DFT results

When GdNaCl₄ (P-1) is calculated with r²SCAN+rVV10 shifted to the HSE06 gap, the refractive index at long wavelengths is 1.73, the electronic permittivity is 2.99, the refractive index at 589 nm is 1.75, the birefringence at long wavelengths is 0.028, the birefringence at 589 nm is 0.030 and the Abbe number is 49.

When AlPt₂Ba (Pmmn) is calculated with DFT-r2SCAN, the electrons per atom (filled shells, Ba 5p) is 6.0, the band centre from the Fermi level (filled shells, Ba 5p) is -13.56 eV, the electrons per atom (filled shells, Pt 5d) is 9.2, the band centre from the Fermi level (filled shells, Pt 5d) is -3.17 eV, the electrons per atom (filled shells, Al 3p) is 2.3 and the band centre from the Fermi level (filled shells, Al 3p) is -3.45 eV.

We ran DFT-r2SCAN on Pt₁₀YCa (Pmmm) and found that its reflectance (450 nm) is 60 %, its reflectance (550 nm) is 65 %, its reflectance (633 nm) is 67 % and its reflectance (650 nm) is 67 %.

We ran r²SCAN+U on langbeinite-type K₂Ni₂S₃O₁₂ and found that its mean Bader basin volume (K) is 19.3 Å³, its mean Bader basin volume (Ni) is 8.8 Å³, its mean Bader basin volume (S) is 3.4 Å³ and its mean Bader basin volume (O) is 14.4 Å³.

We ran r²SCAN+rVV10 shifted to the HSE06 gap on CsLi2PuBr6 (R3) and found that its onset of direct absorption at 1 per μm is 4.84 eV, its calculated onset above band gap is 1.49 eV, its onset of direct absorption at 10 per μm is 5.94 eV, its direct absorption at 589 nm is 0.00 per μm and its efficiency of an ideal solar cell 0.5 μm thick by direct absorption is 0.4 %.

When ZnCaO₂ (Pnma) is calculated with r²SCAN shifted to the HSE06 gap, the onset of direct absorption at 1 per μm is 4.01 eV, the calculated onset above band gap is 0.26 eV, the onset of direct absorption at 10 per μm is 4.82 eV, the direct absorption at 589 nm is 0.00 per μm and the efficiency of an ideal solar cell 0.5 μm thick by direct absorption is 0.0 %.

We ran DFT-r2SCAN on CaMgB₆O₈(OH)₆·3H₂O (P2/c) and found that its elastic constant (C44) is 27.2 GPa, its elastic constant (C55) is 31.3 GPa, its elastic constant (C66) is 39.0 GPa, its elastic constant (C15) is -10.2 GPa, its elastic constant (C25) is 8.1 GPa and its elastic constant (C35) is -7.0 GPa.

We ran DFT-r2SCAN on In₅Pt (I4/mcm) and found that its plasma frequency is 4.32 eV, its rms Fermi velocity is 9.64 ×10⁵ m/s, its resistivity times mean free path is 26.8 ×10⁻¹⁶ Ω m², its lowest plasma frequency is 3.27 eV, its highest plasma frequency is 5.89 eV and its resistivity times mean free path along best axis is 15.9 ×10⁻¹⁶ Ω m².

We ran DFT-r2SCAN on IrRh₃La₂Si₄ (P-4m2) (remark: metallic, and in good metals electrons carry most of the heat) and found that its bulk over shear modulus is 1.53, its longitudinal sound speed is 5.51 km/s, its transverse sound speed is 3.26 km/s, its mean sound speed is 3.61 km/s, its Debye temperature is 413 K and its minimum lattice thermal conductivity is 0.99 W/(m K).

When HoNaSiO₄ (Pnma) is calculated with DFT-r2SCAN, the distance to the next valence band is 0.00 eV.

When Al₃Pt₂NiZrHf₂ (Amm2) is calculated with DFT-r2SCAN, the plasma frequency is 3.28 eV, the rms Fermi velocity is 5.81 ×10⁵ m/s, the resistivity times mean free path is 27.1 ×10⁻¹⁶ Ω m², the lowest plasma frequency is 0.81 eV, the highest plasma frequency is 5.54 eV and the resistivity times mean free path along best axis is 9.49 ×10⁻¹⁶ Ω m².

When Rb4ThO4 (C2/m) is calculated with r²SCAN + SOC, the valence spin splitting is 0.00 meV, the valence spin splitting coefficient α is 0.00 eV Å, the conduction spin splitting is 0.00 meV and the conduction spin splitting coefficient α is 0.00 eV Å.

We ran r²SCAN+rVV10 on C₁₆H₁₆N₂OS (P-1) and found that its electron density of states mass is 4.0 m_e, its effective density of conduction states at 300 K is 2e+20 per cm³, its distance to the next conduction band is 0.15 eV, its hole mass is 17 m_e, its hole density of states mass is 9.0 m_e and its effective density of valence states at 300 K is 6.8e+20 per cm³.

We ran DFT-r2SCAN on In₂LaSr₃ (Pmc2₁) and found that its nearest neighbours (Sr–In) is 3.32 Å and its nearest neighbours (La–In) is 3.39 Å.

When CsVS₂O₈ (R-3) is calculated with r²SCAN+U, the electron density of states mass is 4.1 m_e, the effective density of conduction states at 300 K is 2.1e+20 per cm³, the distance to the next conduction band of its spin is 2.02 eV, the distance to the conduction bottom of the other spin is 1.29 eV, the hole mass is 5.7 m_e and the hole density of states mass is 8.8 m_e.

We ran DFT-r2SCAN on YScGe2 (Amm2) and found that its energy of formation is -0.91 eV per atom.